Calculated properties

DD-PBE0 on HSE06 geometries run on monoclinic HfO2 in P21/c, interstitial Fe, charge +3, spin 3/2, about Ci symmetry, nucleus: Hf with 7 O at 2.04 to 2.29 Å, 3.8 Å from the atom with the most spin, mean of 2 alike (remark: hardly checked against measurements for such a metal; the isotropic part lacks core polarization) finished: isotropic hyperfine coupling constant of ¹⁷⁷Hf = 1.22 MHz, ¹⁷⁷Hf anisotropic hyperfine parameter b (A∥ = a + 2b) = 0.15 MHz
HSE06 run on ordered Hf₀.₅Zr₀.₅O₂ in #7, H interstitial defect next to a F substitutional on O, polar orthorhombic phase, Hf and Zr in alternate (001) planes, charge -1, spin 1/2, on the O site with 1 Hf and 2 Zr at a mean 2.11 Å, about C1 symmetry, nucleus: Hf with 7 O at 2.04 to 2.25 Å, 3.45 Å from the atom with the most spin (remark: hardly checked against measurements for such a metal; this charge is never the stable one; the isotropic part lacks core polarization) finished: isotropic hyperfine coupling constant of ¹⁷⁷Hf = 17.2 MHz, ¹⁷⁷Hf anisotropic hyperfine parameter b (A∥ = a + 2b) = -0.29 MHz